Crystal; Symmetry; Functional; DOS near E_F (about ±0.2 eV) [states/eV per atom]
Al₂MoPt₃; P4/mmm; DFT (LDA); 0.489